DFT results

crystal	space group	system	method	remark	result
TaNi3	Pmmn	-1.2% uniaxial strain along [010]	PET-OMat-S (machine-learned potential)	-	E_strain 1.817 meV/atom; applied uniaxial stress (σ > 0 for tension) -3.959 GPa
Ni2FeMn	No. 47	(001) in-plane biaxial strain of -3.6%, no out-of-plane cell relaxation	MEAM (force field)	-	E_strain 42.68 meV/atom; average in-plane stress (tensile positive) -17.98 GPa
Al2TlCAs	No. 99	under biaxial strain of +2% in the (001) plane	PET-OMat-S (machine-learned potential)	-	E_strain 6.725 meV/atom; average in-plane stress (tensile positive) 2.627 GPa
CdZnCl4	C2/m	+1.2% biaxial strain in the (100) plane	PBE+D3(BJ)	-	E_strain 1.355 meV/atom; average in-plane stress (tensile positive) 0.954 GPa
Ga4SbP3As2	Cm	-1% biaxial strain in the (001) plane	SevenNet-0 (machine-learned potential)	doubtful: it relaxed to a cell whose proportions differ from the given one's by over 8%	E_strain 1.202 meV/atom; average in-plane stress (tensile positive) -0.828 GPa
ordered SnS0.6Se1.4	No. 8	+4.5% [010]/[100] shear strain	PBE+D3(BJ)	-	E_strain 4.732 meV/atom; σ_shear 1.361 GPa
2H-tungsten(IV) selenide	-	under biaxial strain of +3.6% in the (0001) plane	PET-OMat-S+D3(BJ) (machine-learned potential)	-	E_strain 33.70 meV/atom; average in-plane stress (tensile positive) 7.180 GPa
Pt3Ge2	No. 63	+2.4% strain along the [010] axis, no transverse cell relaxation	SevenNet-0 (machine-learned potential)	-	E_strain 6.060 meV/atom; applied uniaxial stress (σ > 0 for tension) 4.683 GPa
MoAsF	No. 160	uniaxially strained by +1.5% along [1-100]	LDA	-	E_strain 2.066 meV/atom; applied uniaxial stress (σ > 0 for tension) 2.862 GPa
SiGe	P21/m	-2.4% biaxial strain in the (001) plane	GFN1-xTB (tight binding)	-	E_strain 12.74 meV/atom; average in-plane stress (tensile positive) -3.573 GPa
CdZnSn2O6	R3	-0.5% biaxial strain in the (0001) plane	SevenNet-0 (machine-learned potential)	-	E_strain 0.555 meV/atom; average in-plane stress (tensile positive) -1.400 GPa
GaInO3	No. 8	uniaxially strained by +2% along [001]	PBEsol	-	E_strain 1.888 meV/atom; applied uniaxial stress (σ > 0 for tension) 2.665 GPa
wurtzite GaN	P63mc	+1.8% shear strain between [0001] and [11-20]	Tersoff (force field)	-	E_strain 0.946 meV/atom; σ_shear 1.504 GPa
Bi2SbGaTe6	No. 8	(100) in-plane biaxial strain of +1.5%, no out-of-plane cell relaxation	rev-vdW-DF2	-	E_strain 3.390 meV/atom; average in-plane stress (tensile positive) 1.129 GPa
Cu2Sb-type diiron arsenide	-	(001) in-plane biaxial strain of +1.5%, no out-of-plane cell relaxation	PBE	doubtful	E_strain 3.990 meV/atom
cubic barium zirconium oxide	-	(001) in-plane biaxial strain of +4.5%, no out-of-plane cell relaxation	AM05	-	E_strain 62.30 meV/atom; average in-plane stress (tensile positive) 13.49 GPa
ordered In0.25Ga0.75Te	No. 156	uniaxially strained by +1.5% along [1-100]	r²SCAN+D4	-	E_strain 1.439 meV/atom; applied uniaxial stress (σ > 0 for tension) 0.952 GPa
PbSnSeTe	No. 123	uniaxially strained by -3% along [001]	r²SCAN	-	E_strain 12.24 meV/atom; applied uniaxial stress (σ > 0 for tension) -4.397 GPa
ZrW2	Fd-3m	-2.4% biaxial strain in the (001) plane	EAM (force field)	-	E_strain 25.75 meV/atom; average in-plane stress (tensile positive) -9.554 GPa
Bi4Au2YLa	No. 99	uniaxially strained by +1% along [100]	PET-OMat-S (machine-learned potential)	-	E_strain 0.458 meV/atom; applied uniaxial stress (σ > 0 for tension) 0.504 GPa
W2InCuO8	No. 3	uniaxially strained by +2% along [001]	PBEsol	-	E_strain 2.309 meV/atom
NaSr2SiI	P4mm	+6.75% shear strain between [100] and [001]	PBEsol	-	E_strain 1.118 meV/atom; σ_shear 0.123 GPa
BiSbS3	-	2D sheet, +0.75% in-plane uniaxial strain perpendicular to the shortest lattice vector	PBEsol	-	E_strain 0.313 meV/atom; uniaxial stress (tension positive) 0.536 N/m
In3Ca2As3	No. 99	uniaxially strained by +0.5% along [110]	SevenNet-l3i5 (machine-learned potential)	-	E_strain 0.026 meV/atom; applied uniaxial stress (σ > 0 for tension) 0.061 GPa